DFT results

crystal, symmetry, case, method, remark, result
ordered Hf0.5Zr0.5O2, No. 4, "substitutional phosphorus impurity at the zirconium site (P_Zr), an ordered alloy", r2SCAN, -, "distance from the P atom to its nearest neighbour, O (charge +1) 1.56 Å; displacement of the P atom from the lattice site (charge +1) 0.27 Å; distance from the P atom to its nearest neighbour, O (charge -1) 1.66 Å; displacement of the P atom from the lattice site (charge -1) 0.58 Å"
beta-gallium oxide, No. 12, "substitutional phosphorus impurity at the oxygen site (P_O), on the 4i site with 3 Ga neighbours at a mean 1.87 Å", r2SCAN, -, "distance from the P atom to its nearest neighbour, O (charge +5) 1.59 Å; displacement of the P atom from the lattice site (charge +5) 1.33 Å; distance from the P atom to its nearest neighbour, O (charge +1) 1.75 Å; displacement of the P atom from the lattice site (charge +1) 0.54 Å; distance from the P atom to its nearest neighbour, Ga (charge 0) 2.17 Å; displacement of the P atom from the lattice site (charge 0) 0.25 Å"
monoclinic HfO2, P21/c, P on Hf's site, DD-RSH-CAM, -, "distance from the P atom to its nearest neighbour, O (charge +1) 1.51 Å; displacement of the P atom from the lattice site (charge +1) 0.68 Å; distance from the P atom to its nearest neighbour, O (charge -1) 1.63 Å; displacement of the P atom from the lattice site (charge -1) 0.60 Å"
ordered inverse spinel zinc orthostannate, No. 91, "substitutional phosphorus impurity at the zinc site (P_Zn), on the 4c site with 4 O neighbours at a mean 1.99 Å", DD-RSH-CAM, this charge state isn't settled, "distance from the P atom to its nearest neighbour, O (charge +3) 1.54 Å; displacement of the P atom from the lattice site (charge +3) 0.03 Å"
bixbyite In2O3, Ia-3, P on O's site, DD-RSH-CAM, -, "distance from the P atom to its nearest neighbour, O (charge +5) 1.56 Å; displacement of the P atom from the lattice site (charge +5) 1.54 Å; distance from the P atom to its nearest neighbour, O (charge +3) 1.60 Å; displacement of the P atom from the lattice site (charge +3) 1.79 Å; distance from the P atom to its nearest neighbour, O (charge +1) 1.66 Å; displacement of the P atom from the lattice site (charge +1) 1.00 Å"